DFT results

Sc3InGa2N6 in P3m1 by r²SCAN (remark: doubtful: two programs disagree under PBEsol) -> linear birefringence (e-ray index minus o-ray index) -0.044